Within DFT (r2SCAN), Ga migration by the vacancy mechanism in wurtzite BeO in P63mc (path: the lowest for long-range travel within one plane, on Be's site, paired with a vacancy of Be, charge -1) (remark: a rival form or path lies close; not checked against measurements) is found to have a migration barrier at a hydrostatic volumetric strain of -1.5% of 1.896 eV, a migration barrier at a hydrostatic volumetric strain of +1.5% of 1.786 eV, an Em at -2% biaxial (001) in-plane strain of 1.780 eV, an Em at +2% biaxial (001) in-plane strain of 1.845 eV, an Em under [100] uniaxial stress at -1% strain (most favourable orientation) of 1.826 eV and an Em under [100] uniaxial stress at +1% strain (most favourable orientation) of 1.840 eV.